Within r2SCAN+rVV10, CuAlGeS4 (I-4) is found to have an atomic volume of 19.7 Å³ per atom.
Cu2HgGeTe2S2 (C2) (temperature: 300, mass of: Hg, mass: 112.4) was studied in Boltzmann equation in r2SCAN, with Hg's mass set to 112.4, where its mean relative phonon linewidth at 300 K (BTE, r2SCAN, one element's mass changed) equals 2.85 %, its relative coherence contribution to the lattice thermal conductivity at 300 K (BTE, r2SCAN, one element's mass changed) equals 3.93 %, its Γ_4ph/Γ_total of heat-carrying phonons at 300 K (r2SCAN, BTE, mass of one element changed) equals 24.1 % and its mean free path Λ_50 at which the normalized cumulative κ_lat reaches 0.5 (r²SCAN BTE, one element's mass modified, T = 300 K) equals 69.1 nm.
BeFe2O4 (Pnma) (temperature: 300) was studied in Boltzmann equation in PET-OMat, on a structure that the potential relaxed and DFT didn't, where its average fractional linewidth Γ/ω at T = 300 K from the phonon BTE with an ML potential equals 1.50 %, its off-diagonal fraction κ_OD/κ_L at 300 K (phonon Boltzmann transport, MLFF) equals 4.00 %, its 4-phonon scattering normalised by total scattering for heat-transporting modes at 300 K (phonon Boltzmann equation, MLFF) equals 3.0 % and its MLIP-BTE mean free path Λ_50 at 50% thermal conductivity accumulation at 300 K equals 46.3 nm.
Within HSE06, YGaN2 (Pmc21) is found to have a calculated direct band gap of 2.42 eV, a volumetric mass density of 5.39 g cm⁻³ and an energy above the convex hull of competing phases of 211 meV/atom.
stannite Cu2CdSiTe4 (I-42m) (gap: own, wavelength: 1550, thickness: 500) was studied in r2SCAN with independent particles and r2SCANh's gap, where its spread in the absorption edge across light polarizations equals 0.01 eV, its linear absorption coefficient at a wavelength of 1550 nm equals 0.00 per μm, its maximum theoretical power conversion efficiency (PCE) of a solar absorber layer 500 nm thick equals 31.6 % and its ion-clamped dielectric constant within the independent-particle approximation (IPA) equals 9.51.
Nd2Mo4O15 (P-1) was studied in HSE06 (remark: 4f moments left out), where its net magnetic moment μ equals 0.00 μ_B/atom.
Pd2AgGa (P4/mmm) was studied in isotropic Eliashberg theory in r2SCAN, where its r2SCAN-based critical temperature within the isotropic Migdal–Eliashberg formalism equals 0.0 K.
Within r2SCAN+rVV10, Sc2Ni2Cu (Immm) is found to have a shear modulus G of 36 GPa and a modulus of elasticity of 97 GPa.
Within Meep, on r2SCAN with the gap of HSE06, 9R-BaMnO3 (R-3m) is found to have a wire grid polarizer contrast ratio at 365 nm of 1.0 dB and a WGP transmission T (λ = 365 nm) of 96 %.
Within r2SCAN, BaSr2Au2 (R-3) is found to have an enthalpy of formation of -0.66 eV per atom.
CoPSe (Pbca) was studied in HSE06, where its smallest vertical energy difference, up to 5 eV, between the electron band and the next band near the conduction band edge in HSE06 equals 0.16 eV and its averaged effective mass of the heavier carrier type with the HSE06 hybrid functional equals 1.10 mₑ.
Within HSE06, GeMoO4 (C2/m) (temperature: 300) (remark: without scattering by spins) is found to have a HSE06 BTE lattice thermal conductivity κ_L in the best-conducting direction at 300 K of 31.76 W/(m·K), a mean lattice contribution to the thermal conductivity at 300 K with all elements monoisotopic (Boltzmann equation, HSE06) of 30.05 W/(m·K), a 300 K lattice thermal conductivity (LTC) along a from the Peierls–Boltzmann equation using HSE06 of 25.15 W/(m·K), a HSE06-BTE κ_l ∥ b at 300 K of 31.76 W/(m·K) and a lattice part of the thermal conductivity parallel to c at 300 K (Boltzmann transport theory, HSE06 hybrid DFT) of 29.49 W/(m·K).
Ga4SnSb2S (I-42m) (temperature: 300, mass of: S, mass: 127.6) was studied in Boltzmann equation in r2SCAN+rVV10, with S's mass set to 127.6, where its relative coherence contribution to the lattice thermal conductivity at 300 K (BTE, r2SCAN, one element's mass changed) equals 1.15 %, its Γ_4ph/Γ_total of heat-carrying phonons at 300 K (r2SCAN, BTE, mass of one element changed) equals 11.9 %, its mean free path Λ_50 at which the normalized cumulative κ_lat reaches 0.5 (r²SCAN BTE, one element's mass modified, T = 300 K) equals 236.2 nm, its lattice thermal conductivity along the a axis at 300 K from the Boltzmann transport equation in r2SCAN with the atomic mass of one element changed equals 11.79 W/(m·K), its r2SCAN lattice thermal conductivity κ_lat in the b direction at 300 K from the Boltzmann transport equation with one element's mass altered equals 11.79 W/(m·K) and its c-axis lattice thermal conductivity at 300 K from the Boltzmann transport equation in r2SCAN with the atomic mass of one element altered equals 10.02 W/(m·K).
Within HSE06, LiAlMo2O8 (P-1) is found to have an ε_inf of 3.22, a frequency of the lowest-lying optic mode at the zone centre of 73 1/cm and a maximum phonon frequency ω_max at Γ (with NAC) of 1061 1/cm.
WOI2Br (P42/mnm) was studied in HSE06, where its atomic volume equals 32.0 Å³ per atom.
CaRhIn4 (Pmma) was studied in r2SCAN, where its atomic volume equals 23.0 Å³ per atom.